Compound, Symmetry, Functional, Magnetic moment per atom [Bohr magnetons per atom]
cubic TaFe₂Ru, F4̄3m, DFT (r2SCAN), 1.24
triclinic CoNb₃(PO₄)₆, P1, r2SCAN+U, 0.12